DFT results

Crystal, System, Functional, Remark, "Adsorption energy, defined as E(adsorbate/surface) − E(surface) − E(free adsorbate) [eV]"
"NH2 adsorbed on silanol-terminated α-cristobalite SiO2(101), 4.9 single (non-geminal) silanols per nm²", "coverage 0.61 per nm², intact", r2SCAN+rVV10, this method missed its lab check, -0.59